Crystal, Space group, Case, Functional, Result
perovskite calcium stannate, -, (112)-oriented surface, r²SCAN, γ_surf 1.45 J m-2
Li5Ta24Se49, "P3m1, no. 156", -, r2SCAN+rVV10, ΔEf -0.96 eV atom⁻¹